crystal; case; theory; remark; trap energy above the o-HfO2 valence band maximum, +1/0 transition [eV]; ε(+1/0) below the CBM of orthorhombic HfO2 [eV]; (+1/0) charge transition level above the VBM of amorphous SiO2 [eV]; depth of the (+1/0) defect level below the conduction band edge of amorphous SiO2 [eV]; trap energy above the o-HfO2 valence band maximum, 0/-1 transition [eV]; ε(0/-1) below the CBM of orthorhombic HfO2 [eV]
interstitial O near the orthorhombic HfO2(100)/amorphous SiO2 interface; 0.5 Å into the amorphous SiO2 layer from interface #1, charge-+1 geometry bonded to 1 Hf + 1 O, charge--2 geometry bonded to 1 Hf + 1 Si; HSE06; "one site in one model; a metastable level; this method missed its lab check"; 2.09; 3.95; 2.64; 4.83; 2.47; 3.56